At the GGA-PBEsol level, the band of the symmetric Hf-Cl stretch of Cl bonded to Hf (mixed with the motion of the slab's own bonds; one mode per cell) at the reacting site after the step O-H* + O-HfCl3* → (O)2HfCl2* + HCl (earlier: HfCl4 binds at O-H and loses Cl as HCl) on Si(100)-(2×1) with coadsorbed OH and H (one pair per dimer, all OH along one edge of the dimer row) (supercell cross-section 1.2 nm²) (remark: not checked against measurements; the product may have lower forms; less sure, as it couples to atoms that were held; rough, from few k-points) shows an in-plane infrared intensity Ix + Iy per cell of 53 km/mol. According to GGA-PBEsol, the band of the Si-O stretch of OH bonded to Si (mixed with the motion of the slab's own bonds; bend of OH bonded to Si; the higher in wavenumber of 2 such; 3 modes per cell) at the reacting site before the step O-SiMe3* + [AlMe2(OiPr)]2 → O-Al2Me3(OiPr)2* + SiMe4 (earlier: SiMe3(NMe2) binds at O-H and loses NMe2 as HNMe2) on (101) surface of α-cristobalite SiO2 with 4.9 Q³ silanols/nm² (supercell cross-section 1.6 nm²) (remark: not checked against measurements; rough, from few k-points) has an in-plane infrared intensity Ix + Iy per cell of 300 km/mol.